DFT results

a Si dangling bond (backed by two Ge and one O) near the interface of HfO2/SiO2 on Si0.75Ge0.25(001) strained to Si (0.4 Å into the Si0.75Ge0.25 from interface 4, the lower (001) face of Si0.75Ge0.25 against SiO2, total charge 0, reaction: Si-H + H2S → Si-SH + H2) was studied in HSE06 (remark: one path at one site in one model; not checked against measurements), where its initial-state energy E<sub>IS</sub> referenced to the isolated neutral passivated dangling bond and H<sub>2</sub>S(g) equals -0.22 eV.